KBiSSe (Cm, no. 8) by PET-OMAD-S+D3(BJ) (machine-learned potential) => formation energy -0.88 eV/atom
Sn2PtSe6 (P-3m1, no. 164), fixed Sn2PtS6 cell by r2SCAN+rVV10 => mean distance to the nearest neighbour 2.593 Å, mean distance from the Se site to its 3 nearest neighbours 2.593 Å
GdAgOTe (P4/nmm, no. 129) by DFT (PBEsol) => formation energy -1.87 eV/atom
AuAlOSe (P4/nmm) by RPA@r2SCAN => formation energy -1.01 eV/atom